DFT results

| Compound | Space group | Case | Theory | Remark | Result |
|---|---|---|---|---|---|
| As-doped 2H-MoSe2 (P63/mmc) with 1.56% of Se sites substituted (5.0×10²⁰ cm⁻³) | - | bulk layered crystal, periodic array of neutral dopants, at the undoped r2SCAN+rVV10 lattice, no spin-orbit coupling | TASK on r2SCAN+rVV10 geometries | the same calculation in HSE06 missed its lab check | rigid-band m*_opt of the dopant-free host at matched hole concentration 0.947 m_0; unscreened Drude plasma frequency of the pure host with equivalent rigid-band hole doping 0.857 eV |
| the bcc W(110) / 1 atomic plane of rock-salt TiN(001) / bcc W(110) junction | - | listed from the bottom up, matched at 15:12:15 surface cells, strained by up to 2.2%, each crystal's close-packed rows turned from the last one's by 8° then 8° | PBEsol + SOC + Landauer transport | the same calculation in r2SCAN missed its lab check on sharp joins of pure metals; an idealized interface; a layer is distorted or partly rebuilt; a lower structure may exist | area-specific resistance 2.12 fΩ m²; average reflection probability R 61.4 %; Landauer conductance divided by cross-sectional area 0.2893 ×10¹⁵ S/m² |
| the reaction Mo(PF3)6* → Mo(PF3)5* + PF3* on Si-terminated hexagonal MoSi2(10-11) | - | - | rev-vdW-DF2 | this method puts whole depositions too far uphill | reaction energy with each species adsorbed separately -0.66 eV |
| Cu(100)-supported Co4 cluster | - | lowest heaped or upright form | r2SCAN+rVV10 | - | min. d(Co–Co), intracluster 2.28 angstrom; nearest-neighbor distance to a surface Cu atom 2.37 angstrom; Q_Bader of the cluster 0.37 e; Σm_Hirshfeld over the cluster atoms (spin only) 8.2 Bohr magnetons; adhesion energy of the cluster to the support, without cluster relaxation energy (positive = attractive) 7.59 eV |
| NiAl (nickel monoaluminide) | Pm-3m | Zn incorporated on the Ni sublattice (Zn_Ni) | DFT (r2SCAN) | not checked against measurements | E_sol(Zn), μ_Zn = E_bulk(Zn), μ_Ni = E_bulk(Ni) 1.41 eV |
| reaction 3 Mo(s) + HCOOH(g) → Mo2C(s) + MoO2(s) + H2(g) | - | - | optB88-vdW//rev-vdW-DF2 | not checked against measurements | reaction energy without zero-point or thermal corrections -3.18 eV; reaction free energy at 200 °C with each gas at 1 bar -3.03 eV; reaction free energy at 300 °C with each gas at 1 bar -2.95 eV; reaction free energy at 400 °C with each gas at 1 bar -2.87 eV |
| amorphous SiO2 with 4.1 OH per 100 Å² of surface | - | reaction OH* + BuSH → SBu* + H2O (BuSH = butanethiol), 1.45 nm² cell, gas at 10 Pa | transition-state theory on ωB97M-V//r2SCAN+rVV10 | r2SCAN+rVV10 missed its lab check on sticking probabilities; one patch of a glass that a learned potential made; the slab has a lower form | log10 of the site-normalised net rate (s⁻¹) at 150 °C, parallel reactions not considered -11.0; log10 of the site-normalised net rate (s⁻¹) at 250 °C, parallel reactions not considered -9.1; log10 of the site-normalised net rate (s⁻¹) at 350 °C, parallel reactions not considered -7.9; log10 of the site-normalised net rate (s⁻¹) at 450 °C, parallel reactions not considered -6.9 |
| InP(100)-(2×2), ending in P dimers with one H each | - | etch step *In + *PH + HF(g) + NH3(g) → *In-F + *PH-H + NH3(g) (HF splitting its H-F bond over In and PH, with NH3 as the proton's relay), 1.39 nm² cell | RPBE//r2SCAN+rVV10 | not checked against measurements | E_a from the adsorbed state 0.84 eV; transition-state energy relative to the separated reactants 0.21 eV; reverse activation barrier relative to the adsorbed products 0.41 eV |
| Si (silicon) | Fd-3m | in uniaxial strain normal to (111), lateral lattice held | DFT (r2SCAN) | - | volumetric strain at a tensile strain of 18% 18.0 %; volumetric strain at a tensile strain of 21% 21.0 % |
| BAs (boron arsenide) | F-43m | in tension along [111], other stresses relaxed | DFT (PBEsol) | - | true stress σ at a tensile strain of 15% 29.3 GPa; true stress σ at a tensile strain of 17.5% 28.7 GPa; true stress σ at a tensile strain of 20% 24.7 GPa |
| In at the Cu(111)/Ta2N(0001) coincidence interface (trigonal Ta2N, Ta-terminated) | - | one solute atom per 0.72 nm², matched at 13:9 surface cells, rotated by 13.9°, Ta2N strained by -1.2% and -1.2% | DFT (r2SCAN) | not checked against measurements; an idealized interface, with no sites tried inside the Ta2N; the conductor would break within itself first | free-surface segregation energy in copper, solute on the Cu fracture surface, referenced to a bulk substitutional site (negative if bound) -1.23 eV |
| the reaction cyclo[CCHCHCHCHCH]* + O* → cyclo[CCCHCHCHCH]* + OH* on Ru(10-11) | - | - | harmonic transition-state theory on rev-vdW-DF2 | this method missed its lab check on barriers | log10(k_f/s⁻¹) at 200 °C, per site at unit coverages -1.8; log10(k_f/s⁻¹) at 300 °C, per site at unit coverages 0.9; log10(k_f/s⁻¹) at 400 °C, per site at unit coverages 2.8; log10 of the reverse rate constant in s⁻¹ at 300 °C, per site at unit coverages 3.8 |